L12 Ni₃Ge (space group Pm3̄m, No. 221) by HISS → bulk modulus 223 GPa